crystal  symmetry  system  functional  remark  result
ordered Ba₀.₂₅Sr₀.₇₅CdSbBr  Pm, no. 6  -  PBEsol  -  volume 31.9 Å³/atom
SrCaPtAu  F4̄3m, no. 216  -  PBEsol  without LO-TO splitting  highest zone-center phonon 181 cm-1
YIrSi₃  I4mm, no. 107  (100) surface plane, film 8.3 angstroms in thickness  r²SCAN+SOC  doubtful: it includes the strain energy of another functional's geometry  surface energy 1.32 J/m2
MgCd₂STe₂  Imm2, no. 44  -  PBEsol  -  volume 30.1 Å³/atom